Computed values

formula  system  functional  remark  electron affinity (from the bulk band edge, mean of both faces) [eV]
a free-standing (100) film of 6 cation layers cut from non-polar orthorhombic (Pbcn) HfO2  indexed on a 4.9 × 5.7 × 5.2 Å cell, with 1 H2O taken up on each face per 30 Å² cell  r²SCAN+rVV10  not checked against measurements; sensitive to the arrangement of H; the k-mesh can miss a band edge  2.14
isolated slab with 6 metal-atom layers built from bulk P42/nmc ZrO2 in the (110) orientation  indexed on a 3.6 × 3.6 × 5.2 Å cell, at +1.5% biaxial strain, bare, held to its symmetry  r²SCAN+rVV10  not checked against measurements; keeps its phase only while its symmetry is held; the k-mesh can miss a band edge  3.41